First-principles data

PET-OMAD-S (machine-learned potential) predicts that Ag3Li (space group Fm-3m, no. 225) (remark: doubtful: the cell and its end members may not have kept one structure) has an energy of mixing from Li and Ag in the Im-3m structure of -131.0 meV/atom.